La3TiSb5 [P63/mcm, #193] by r2SCAN+rVV10 → volume per atom 27.6 Å3/atom
YInF6 [Pmn21] by r2SCAN+rVV10 (remark: or more) → largest principal effective mass of holes 50 m₀
NdPaN2Se [Pnnm, #58] by r²SCAN → formation enthalpy -2.04 eV per atom
YbPt2Si2 [I4/mmm], (100) surface by r²SCAN → surface energy 1.23 J m⁻²
Al2O3: the α-Al2O3(0001) surface with 2 Cl and 2 H added, and 1 O removed, structure 64676c by our DFT code (PBEsol) → energy difference ΔE with respect to the starting configuration -0.26 eV
CaY2Se4 [R-3m] by HSE06+D3 → volume per atom 26.3 Å3/atom
GaAs containing 10^16.7 Mg atoms/cm³, grown at 520 °C and anion richness 0.6 (0 = anion-poor, 1 = anion-rich) by HSE (33% exact exchange) with charged-cell correction → acceptor ionisation energy 0.0209 eV
BaSi4O9 [P-6c2, #188] by r²SCAN → calculated bandgap 5.05 eV
WC-type RuB(11-22) slab by r²SCAN → surface energy 2.89 J m⁻²
ErThAl4 [P6/mmm] by r²SCAN (remark: 4f moments left out) → net spin moment 0.00 μB/atom
−2%-strained Ga3InAs2Sb2 by golden rule with model ε(q) on k·p from HSE with spin-orbit coupling, exact exchange interpolated by composition → log10(direct Auger coefficient Cn) -27.80 cm⁶/s, log10 of the direct hhe Auger coefficient -26.56 cm⁶/s
CrCl2 [P-4m2] by r2SCAN+rVV10 → calculated bandgap 0.00 eV
ZnTe, doped with 10^16.9 cm⁻³ Sb and 10^17 cm⁻³ Cl, grown at 400 °C with anion share 0.3 by VASP (PBEsol with hybrid band edges) (remark: in holes, at the solubility limit) → log10 of the maximum achievable doping in cm⁻³ 14.46
Pt5InP [P4/mmm, #123] by r²SCAN → formation enthalpy -0.51 eV per atom
YAsO3 [P21/c, #14] by r2SCAN+rVV10 → calculated bandgap 2.90 eV
CaGeCl4 [P2/c, #13] by HSE → calculated bandgap 4.18 eV